First-principles data

Compound & Space group & Case & Functional & Remark & Result \\
\hline
KPbP & P63mc & (11-20) surface, 8.3 Å film & r²SCAN & - & computed lowest direct band-gap energy E$_{dir}$ 0.635 eV \\
CHfSZr & #187 & - & GGA-PBEsol & - & average DOS within approximately ±0.4 eV of the Fermi level 0.209 states/eV per atom \\
Co$_3$Cu$_4$ & #146 & - & v2-sregTM & - & magnetic moment per atom 0.70 μB per atom \\
Al$_4$Li$_3$Mg & #115 & Ag$_{\mathrm{Li}}$ (14-fold site), 1 out of 12 & GGA-PBEsol & - & average DOS within approximately ±0.4 eV of the Fermi level 0.334 states/eV per atom \\
B$_3$SnTa$_4$ & #194 & neutral Sn$_{\mathrm{Ta}}$ (6-fold site), supercell of 48 atoms & HISS & - & average DOS within approximately ±0.4 eV of the Fermi level 0.205 states/eV per atom \\
Ru$_2$SiV & #123 & Cr$_{\mathrm{V}}$, 1 out of 8 & GGA-PBEsol & - & ΔE$_{sub}$ 0.59 eV \\
Ir$_2$MnTa & #123 & Pb$_{\mathrm{Ta}}$, 1 out of 8 & MACE-MPA-0 (machine-learned potential) & - & ΔE$_{sub}$ 3.21 eV \\
(11-20)-oriented Al$_3$HfPd$_4$ surface & #166 & 11.0 Å thick film & HSE & - & computed E$_{gap}$ 0.00 eV \\
Mn2Ga3 & P4/m & Sn substituting for Ga (next to 8 Ga and 4 Mn), 1 in 18 & HSE & - & average DOS within approximately ±0.4 eV of the Fermi level 0.365 states/eV per atom; spin polarization near E$_F$ -27.05 %; highest spin magnetic moment among all atomic sites 3.955 μB \\
VCr3Al5 & Imm2 & - & r²SCAN & doubtful & average DOS within approximately ±0.4 eV of the Fermi level 0.515 states/eV per atom; spin polarization near E$_F$ 13.24 %; arithmetic mean of the Voigt and Reuss shear moduli 73.89 GPa; isotropic Young's modulus in the Voigt–Reuss–Hill (VRH) scheme 176.9 GPa; highest Gamma-point phonon wavenumber of the calculated cell 353.2 cm-1; highest spin magnetic moment among all atomic sites 3.102 μB \\
Cl$_3$LiMn & #148 & - & r2SCAN+rVV10 & - & c$_{44}$ 15.04 GPa; highest Gamma-point phonon wavenumber of the calculated cell 280.6 cm-1; highest spin magnetic moment among all atomic sites 4.548 μB; orbital magnetic moment μ$_L$ of the most magnetic species 0.001 μB; polycrystalline Poisson's ratio ν (Hill average) 0.305; longitudinal acoustic velocity (polycrystalline average) 4.635 km s⁻¹ \\
CdHg$_3$S$_2$SeTe & #38 & - & r²SCAN & - & volume 29.1 A^3/atom \\